When the Cr interstitial in cubic scandium sesquioxide is calculated with r²SCAN (remark: a lower state may be missing), the local magnetic moment on the Cr atom in charge state +5, within its PAW sphere is 1.09 μB, the local magnetic moment on the Cr atom in charge state +4, within its PAW sphere is 1.76 μB, the local magnetic moment on the Cr atom in charge state +3, within its PAW sphere is 2.49 μB, the local magnetic moment on the Cr atom in charge state +2, within its PAW sphere is 1.72 μB and the local magnetic moment on the Cr atom in charge state +1, within its PAW sphere is 0.92 μB. When the Cr interstitial in alpha-trisilicon tetranitride is calculated with r²SCAN (remark: a lower state may be missing), the local magnetic moment on the Cr atom in charge state +2, within its PAW sphere is 3.38 μB, the local magnetic moment on the Cr atom in charge state +1, within its PAW sphere is 3.90 μB, the local magnetic moment on the Cr atom in charge state -1, within its PAW sphere is 3.73 μB and the local magnetic moment on the Cr atom in charge state -3, within its PAW sphere is 2.67 μB. When the Cr interstitial in ZrO$_2$ (zirconium(IV) oxide) [P4$_2$/nmc] is calculated with r²SCAN (remark: a lower state may be missing; this charge state isn't settled), the local magnetic moment on the Cr atom in charge state +5, within its PAW sphere is 1.74 μB, the local magnetic moment on the Cr atom in charge state +4, within its PAW sphere is 1.73 μB, the local magnetic moment on the Cr atom in charge state +3, within its PAW sphere is 2.43 μB, the local magnetic moment on the Cr atom in charge state +2, within its PAW sphere is 1.75 μB and the local magnetic moment on the Cr atom in charge state +1, within its PAW sphere is 0.94 μB. We ran r²SCAN on a substitutional Cr impurity at the Hf site in ordered Hf$_{0.5}$Zr$_{0.5}$O$_2$ [P$\bar{1}$] (chemically ordered alloy) and found that its local magnetic moment on the Cr atom in charge state 0, within its PAW sphere is 1.93 μB, its local magnetic moment on the Cr atom in charge state -1, within its PAW sphere is 2.65 μB and its local magnetic moment on the Cr atom in charge state -2, within its PAW sphere is 3.29 μB.